{"formula": "amorphous ternary oxide containing indium and gallium in a mole ratio of 2 to 1", "case": "In atom (bonded to 6 O; 3.38 Å from the defect) at an O vacancy holding two H (charge 0; as two H on metals; the missing O was bonded to 4 In; nearest metals In at 2.2 Å, In at 2.2 Å, In at 2.3 Å, In at 2.4 Å and Ga at 3.7 Å)", "xc": "r²SCAN", "remark": "not checked against measurements; a learned potential made the glass; with the core hole its sign may differ", "initial-state In 1s core-level shift (CLS) from the mean In binding energy in the defect-free film [eV]": -0.19, "initial-state chemical shift of the In 1s XPS binding energy from the same atom's defect-free value [eV]": 0.10}
{"formula": "anatase TiO2 with 1 Be for Ti and 2 Sb for Ti in 16 formula units", "case": "lowest arrangement found, stress-free, space group P1, the ideal anatase cell's axes a ≤ b, single domain at 0 K and fixed strain", "xc": "LDA", "remark": "the same calculation in r2SCAN+rVV10 missed its lab check; the cell is polar, so this may be a frozen ferroelectric's response", "average static dielectric constant": 33.9, "static k-value in the a direction": 43.9, "ε_b(0)": 36.3, "static ε_r along c": 21.6}
{"formula": "alpha-quartz SiO2", "sg": "P3221", "case": "Hg on Si's site, charge +1, spin 3/2, about C1 symmetry, nucleus: Si with 4 O at 1.59 to 1.67 Å, 1.67 Å from the atom with the most spin", "xc": "PBEsol on HSE06 geometries", "remark": "a lower, rearranged state exists; the ground state is unsure", "spin density integrated over the atom's Voronoi cell [electrons]": -0.006}
{"formula": "Si(100)-(2×1), with one Br on each dimer atom", "case": "one impact of a neutral 25 eV Xe atom, incident along the normal, on a line that passes 0.93 Å from Br 2.1 Å above the top and 0.70 Å from Si at the top, slab at 0 K, depths below the host's highest atom, negative above it", "xc": "r2SCAN molecular dynamics", "remark": "one trajectory, not a mean", "depth of the projectile at t = 65 fs [angstrom]": -3.07, "depth of the projectile at t = 85.4 fs [angstrom]": -2.63, "depth of the projectile at t = 139.3 fs [angstrom]": -1.64, "depth of the projectile at t = 223.3 fs [angstrom]": -1.05, "depth of the projectile at t = 301.3 fs [angstrom]": -2.05, "depth of the projectile at t = 367.3 fs [angstrom]": -3.29}
{"formula": "Co_i in amorphous GeSe", "case": "charge state +1, averaged over cells", "xc": "PBEsol on r2SCAN geometries", "remark": "not checked against measurements; a learned potential made the glass; charge or spin leaves the guest in some cells; an electronic state is unsure", "migration barrier over 10 Å from the lowest-energy site [eV]": 1.73}
{"formula": "amorphous 2:1:1 indium-gallium-zinc oxide", "case": "O atom (neighbours Ga at 1.88 Å (which has 5 O), In at 2.14 Å (6 O), In at 2.33 Å (6 O), In at 2.44 Å (4 O); 3.51 Å from the defect) at an O vacancy with one H 2.4 Å away (charge 0; as H on metal; the missing O was bonded to 1 In and 2 Ga; the metals nearest to the vacant site are In at 1.8 Å, In at 2.4 Å, Ga at 2.6 Å, Zn at 3.0 Å and Ga at 3.5 Å)", "xc": "LAK on r2SCAN geometries", "remark": "not checked against measurements; a learned potential made the glass; this form is never the stable one in HSE06", "¹⁷O isotropic hfcc [MHz]": -35.4, "smallest-magnitude principal value of the ¹⁷O hyperfine tensor [MHz]": -29.0, "intermediate-magnitude principal value of the ¹⁷O hyperfine tensor [MHz]": -29.1, "¹⁷O HFC tensor principal value of greatest magnitude [MHz]": -48.1}
{"formula": "amorphous Ga-Zn oxide (Ga:Zn = 1:1)", "case": "Ga atom (bonded to 4 O; 3.55 Å from the defect) (the higher in coupling of 2 such) at interstitial H (charge +1; as a hydroxyl; nearest metals Zn at 2.4 Å, Ga at 2.4 Å, Zn at 2.4 Å, Ga at 2.6 Å and Zn at 3.0 Å)", "xc": "r²SCAN", "remark": "such values missed their lab check; a learned potential made the glass", "⁷¹Ga C_Q [MHz]": 24.4, "electric field gradient asymmetry parameter": 0.47}
{"formula": "C at an interstitial site near the interface of nitrided SiO₂ on 4H-SiC(112̄0)", "case": "0.9 Å from interface 2 on the amorphous SiO₂ side, 1 N neighbours at q = +2, 1 H, 1 O and 2 Si neighbours at q = -2", "xc": "r²SCAN", "remark": "one site in one model; the defect moves or rebonds away from this site; the same calculation in HSE06 missed its lab check", "defect level (0/-1) above E_V of 4H-SiC [eV]": 2.27}
{"formula": "reaction Ni(iPr-amd)2(g) + 3/4 [AlH(CH3)2]2(g) → NiAl(s) + 1/2 Al(CH3)3(g) + 2 CH3CH(CH3)NC(CH3)NC(CH3)CH3(g) + H2(g) + 3/2 CH4(g)", "case": "iPr-amd: N,N'-diisopropylacetamidinate", "xc": "rev-vdW-DF2", "remark": "this method missed its lab check, putting depositions too far uphill", "electronic reaction energy ΔE_r [eV]": -1.04, "reaction Gibbs energy at 200 °C with all gaseous species at partial pressures of 1 bar [eV]": -3.66, "reaction Gibbs energy at 300 °C with all gaseous species at partial pressures of 1 bar [eV]": -4.15, "reaction Gibbs energy at 400 °C with all gaseous species at partial pressures of 1 bar [eV]": -4.63}
{"formula": "monoclinic hafnium oxide", "sg": "P2₁/c, #14", "case": "complex of a Sc substitutional on Hf and a Zr substitutional on Hf (Sc(Hf)–Zr(Hf)), defect charge 0, electron spin 1/2, point symmetry ~C1", "xc": "DD-PBE0 on HSE06 geometries", "integrated spin density summed over all Hf sites [electrons]": -0.03, "integrated spin density summed over all O sites [electrons]": 1.04, "integrated spin density summed over all Sc sites [electrons]": -0.01, "integrated spin density summed over all Zr sites [electrons]": 0.00}
{"formula": "Al substituting for Mo at the coincidence interface of tetragonal MoSi2(110) with N-terminated WC-type TaN(0001)", "case": "one solute atom per 0.71 nm², matched at 4:9 surface cells, rotated by 0.1°, TaN strained by 2.8% and 2.5%", "xc": "r²SCAN", "remark": "this method missed its lab check; an idealized interface, with no sites tried inside the TaN; a lower, rearranged form isn't counted; may not be fully relaxed; the host has moments that may be an artifact; the fracture surfaces are metastable", "Rice-Wang change in work of separation per solute atom, solute on the MoSi₂ fracture surface (negative if embrittling) [eV]": -0.20, "change in ideal work of separation per unit area on solute segregation, solute remaining on the MoSi₂ surface [J m-2]": -0.05}
{"formula": "gas-phase conversion of Pt(CH₃)(OH)(CO)₂ to Pt(OH)₂(CO)₂ via protonolysis by H₂O with release of CH₄", "xc": "transition-state theory with Eckart tunneling on CCSD(T)//ωB97X-D3(BJ)", "remark": "the same calculation in ωB97M-V missed its lab check on rates; its basis overbinds saddles with such heavy atoms, so the barrier is probably too low", "base-10 logarithm of the limiting high-pressure rate constant k_∞ in cm³ molecule⁻¹ s⁻¹ at 100 °C": -42.8, "base-10 logarithm of the limiting high-pressure rate constant k_∞ in cm³ molecule⁻¹ s⁻¹ at 200 °C": -36.9, "base-10 logarithm of the limiting high-pressure rate constant k_∞ in cm³ molecule⁻¹ s⁻¹ at 300 °C": -32.8, "base-10 logarithm of the limiting high-pressure rate constant k_∞ in cm³ molecule⁻¹ s⁻¹ at 400 °C": -29.9}